[RPBE on r2SCAN geometries] Mg atom occupying an Ru site in amorphous Ru₇₂B₂₈, mean over sites (remark: not checked against measurements; a learned potential made the glass; only 1 site gave a value; sites were chosen for an easy hop of the host's atom): E_m (hop into adjacent Ru vacancy) = 0.27 eV
[PBEsol on r2SCAN geometries] Zn on Ru's site in amorphous Ru50Zr50, mean over sites (remark: not checked against measurements; a learned potential made the glass; sites were chosen for an easy hop of the host's atom): E_m (hop into adjacent Ru vacancy) = 1.00 eV